Ru (P63/mmc, No. 194), substitutional-interstitial Al-B pair (Al on the Ru site), 96-site cell, d_pair = 4.51 Å, 1 host neighbor in common, CN(B–Ru) = 6 / PBEsol on rescaled r²SCAN geometries (remark: not checked against measurements; the interaction reaches far, so further shells and periodic images may matter) / binding energy E_b (positive values indicate an attractive interaction): 0.079 eV
NiSi (Pnma, No. 62), C-O pair (both atoms off-center substitutionals on Ni sites), MnP-type, 96 sites, relaxed pair distance 2.78 Å, unrelaxed site spacing 2.65 Å, sharing no host nearest neighbours, C neighbours 4 Si + 1 Ni, O neighbours 3 Si / PBEsol on rescaled r²SCAN geometries (remark: not checked against measurements; may include binding to the vacancies beside the guests; the interaction reaches far, so further shells and periodic images may matter) / binding energy E_b (positive values indicate an attractive interaction): 0.699 eV